Calculated properties

Calculations on the reaction Ru(chd)(CO)3 → C9H7O3Ru* + H* (by C-H scission, on the surface's metal atoms; Ru(chd)(CO)3 = tricarbonyl(1,3-cyclohexadiene)ruthenium) at a full inhibitor layer of butanethiol (bound by BuSH → C4H9S* + ½ H2; 5.6 per nm²), less one molecule per cell, on TiN(100) (clean surface) (1.78 nm² surface unit cell, gas-phase pressure of 10 Pa) with transition-state theory on r²SCAN+rVV10 (remark: not checked against measurements; from a constrained structure, not a true saddle; the reference layer relaxed to a lower form; with estimated vibrations) yield a log10 A (s⁻¹), reaction from the adsorbed state, 250 °C of 12.3 and a log10 of the surface reaction rate constant relative to the adsorbed state, k in s⁻¹, T = 250 °C of -16.8.

Calculations on the decomposition of adsorbed Al(acac)Cl into adsorbed AlCl and adsorbed acetylacetonate on Al₃Sc(111) with Al/Sc termination (acac: acetylacetonate) with optB88-vdW//rev-vdW-DF2 (remark: this method puts whole depositions too far uphill) yield a ΔE_rxn (species adsorbed separately) of 0.14 eV.